Calculations on Co4Ni (space group C2/m) with MACE-MPA-0 (machine-learned potential) yield an atomic volume of 10.9 Å³/atom.
With DFT (PBEsol), we obtain for the (010) surface of Pb6Se5Te (space group C2/m) (6.5 Å film) an E_surf of 0.59 J/m^2.
With rVV10, we obtain for substitutional arsenic on the sulfur site (AsS) (site 6 of 6) in NbSnS3Se (space group P3m1) (1 out of 18) an energy of substitution of 1.51 eV.
With DFT (r2SCAN), we obtain for Sc8Ag4ZnCd3 (space group Fmm2) an E_f of -0.32 eV per atom.
Calculations on BaGe7As6P6 (space group P-1) with SevenNet-l3i5 (machine-learned potential) yield a vt (polycrystal) of 1.860 km/s and a Debye temperature from elastic constants of 214.1 K.
With DFT (r2SCAN), we obtain for a neutral missing magnesium atom (VMg) (site 1 of 4) in CdMg4ZnO6 (space group Cm) (supercell of 36 atoms) a mean outward displacement of first-shell atoms from the defect site of 0.264 angstrom and a maximum atomic displacement in the host lattice of 0.505 angstrom.
With HISS, we obtain for BaMgBiH (space group P3m1) a computed band gap of 2.33 eV.
With DFT (r2SCAN), we obtain for a slab model of the (100) surface of NiAgZn4 (~13 Å thick ({001} of the parent tetragonal lattice), outermost Zn replaced by Cu) an average DOS within approximately ±0.2 eV of the Fermi level of 0.360 states/eV per atom.
Calculations on Ba4BiTeO (space group Cmcm) with r2SCAN+SOC yield an average DOS within approximately ±0.4 eV of the Fermi level of 0.674 states/eV per atom.
Calculations on a slab model of the (001) surface of Au3Ag6In2 (≈10-Å-thick layer with the outermost Ag substituted by Bi, indices in the ordered crystal's lattice basis) with DFT-LDA (remark: doubtful) yield an average DOS within approximately ±0.2 eV of the Fermi level of 0.290 states/eV per atom.
With rVV10, we obtain for MoBrCl3 (space group C2/m) an E_f of -1.03 eV per atom.
Calculations on a neutral magnesium self-interstitial (Mg_i) in Mg3Ga (space group P-6m2) (supercell of 48 atoms) with DFT (PBEsol) yield a maximum atomic displacement in the host lattice of 2.748 angstrom.
Calculations on a neutral Na vacancy in Na2H4AlO4Cl (space group P4/nmm) (48-atom cell, from the pure elements) with DFT-LDA (remark: doubtful: it includes the strain energy of another functional's geometry) yield a defect formation enthalpy ΔHf of 5.52 eV.
With hybrid DFT (HSE06), we obtain for neutral antisite actinium on the yttrium sublattice (AcY) in Na2AcYSe4 (space group P2/m) (supercell of 32 atoms) a computed widest band gap in the vicinity of the Fermi level of 2.920 eV and a computed HOMO-LUMO energy gap ΔEHL of 2.920 eV.
Calculations on CoPt5 (space group P4/mmm) with SevenNet-0 (machine-learned potential) yield a bulk modulus of 212 GPa.
With DFT-LDA, we obtain for Ti2WP2 (space group P4/mbm) a computed band gap of 0.00 eV.